Simulation summary

- gas-phase reaction Al(N(CH3)2)2(Me-amd) → Al(N(CH3)2)(Me-amd) + N(CH3)2, Me-amd: N,N'-dimethylacetamidinate: ωB97M(2)//PBE0-D3(BJ) (remark: not checked against measurements) ΔH_rxn at 298 K 397.0 kJ mol⁻¹
- the gas-phase ligand exchange SiH3N(CH3)2 + Zn(C2H5)2 → SiH3CH2CH3 + Zn(N(CH3)2)(C2H5): PBE0-D3(BJ)//ωB97X-D3(BJ) (remark: not checked against measurements) heat of reaction ΔH at 298 K 9.1 kJ mol⁻¹
- gas-phase reaction Al(OEt)3 + H2S → Al(OEt)2(SH) + EtOH: CCSD(T)//PBE0-D3(BJ) (remark: not checked against measurements) heat of reaction at 298 K (ΔH, negative if exothermic) 24.8 kJ mol⁻¹
- the gas-phase reaction HfCl3(NMe2) → HfHCl3 + MeN=CH2: CCSD(T)//PBE0-D3(BJ) (remark: not checked against measurements) heat of reaction at 298 K (ΔH, negative if exothermic) 231.8 kJ mol⁻¹
- addition MoOCl4(g) + BCl3(g) → Mo(BCl2O)Cl5(g): r2SCAN-D4//ωB97X-D3(BJ) (remark: not checked against measurements) heat of reaction ΔH at 298 K 5.8 kJ mol⁻¹
- gas-phase reaction Si(CH3)3(OC(CH3)(CHC(CH3)(O))) → Si(CH3)(OC(CH3)(CHC(CH3)(O))) + C2H6: rev-vdW-DF2//PBE0-D3(BJ) (remark: not checked against measurements) ΔH_rxn at 298 K 122.1 kJ mol⁻¹
- gas-phase reaction SiI3N(C(CH3)(NCH3))(CH3) → SiIN(C(CH3)(NCH3))(CH3) + I2: r2SCAN-D4//PBE0-D3(BJ) (remark: not checked against measurements) ΔH_rxn at 298 K 250.6 kJ mol⁻¹
- gas-phase reaction InMe2Et → InHMe2 + C2H4: CCSD(T)//PBE0-D3(BJ) (remark: not checked against measurements) heat of reaction at 298 K (ΔH, negative if exothermic) 97.8 kJ mol⁻¹
- gas-phase reaction SiBr2I2 → SiBr2I + I: optB88-vdW//PBE0-D3(BJ) ΔH_rxn at 298 K 257.6 kJ mol⁻¹
- the gas-phase reaction B(OMe)3 + H2O → B(OH)(OMe)2 + MeOH: ωB97M-V//PBE0-D3(BJ) (remark: not checked against measurements) heat of reaction at 298 K (ΔH, negative if exothermic) 5.7 kJ mol⁻¹, ΔG_rxn at 298 K and 1 bar -1 kJ mol⁻¹, ΔG_rxn at 500 K and 1 bar -6 kJ mol⁻¹, ΔG_rxn at 700 K and 1 bar -11 kJ mol⁻¹
- gas-phase proton-transfer reaction SiH2Cl2 + HCOOH → SiH2ClOCHO + HCl: r2SCAN-D4//ωB97X-D3(BJ) heat of reaction ΔH at 298 K 6.9 kJ mol⁻¹
- gas-phase reaction GaMe2(nPr) → GaHMe2 + propene: r2SCAN-D4//PBE0-D3(BJ) (remark: not checked against measurements) heat of reaction at 298 K (ΔH, negative if exothermic) 103.9 kJ mol⁻¹